Calculated properties

According to HSE06, Li3Mg2Be2Al3S10 (space group P2_1) has a calculated energy gap of 5.2 eV.